Task: estimate the RPBE on r2SCAN geometries result for an extra Ta atom in amorphous Ru80P20 (relaxed from the largest voids, mean over sites) (remark: not checked against measurements; a learned potential made the glass; other atoms move most in some hops).
Answer: E_sol(TS) of the lowest-barrier hop, ref. bulk Ta 0.97 eV

Task: estimate the r2SCAN+rVV10 result for zinc-blende-type BeO alloyed with Mg at a cation fraction of 25% (fully relaxed, single Be36Mg12O48 SQS).
Answer: effective coordination number (ECN) of Be 3.9, average bond length of Be 1.669 Å, effective coordination number (ECN) of Mg 4.0, average bond length of Mg 1.904 Å, effective coordination number (ECN) of O 3.6 and average bond length of O 1.695 Å